Calculated properties

* gadolinium technetium phosphide GdTc2P2 [I4/mmm]: DFT-r2SCAN ΔEf -0.98 eV/atom
* CsLaMgBr6 [P-31c]: r2SCAN+rVV10 ΔEf -1.99 eV/atom
* Cr2Ni6Rh [Fmmm]: DFT-r2SCAN ΔEf 0.02 eV/atom
* Ag2Mn(BO3)2 [R-3]: r2SCAN+U ΔEf -1.75 eV/atom
* intermetallic Pd4InSn12 [Im-3]: DFT-r2SCAN ΔEf -0.16 eV/atom
* BaSmCuO2(BO3) [P4bm]: r2SCAN+U ΔEf -2.81 eV/atom
* Ba3O2(PO4) [Cm]: DFT-r2SCAN ΔEf -2.80 eV/atom
* PdAuSn4 [P21/c]: DFT-r2SCAN ΔEf -0.15 eV/atom
* strontium tantalum oxide Sr4Ta2O9 [P21/c]: DFT-r2SCAN ΔEf -3.28 eV/atom
* PdZn5 [Cmmm]: DFT-r2SCAN ΔEf -0.24 eV/atom
* intermetallic Cs3PdPb4 [Pmmn]: DFT-r2SCAN ΔEf -0.33 eV/atom
* intermetallic MnIr3Zn2 [Cmmm]: DFT-r2SCAN ΔEf -0.29 eV/atom